{"compound": "Nb2RuSi2", "space_group": "C2/m", "system": "neutral point defect H_i, calculated in a cell of 30 atoms", "method": "HSE06 hybrid DFT", "calculated energy gap between occupied and unoccupied states [eV]": 0.000}
{"compound": "HfRh3B", "space_group": "Pm-3m", "system": "point defect Sc_Hf, 1 in every 7 substituted", "method": "HSE06 hybrid DFT", "calculated energy gap between occupied and unoccupied states [eV]": 0.000}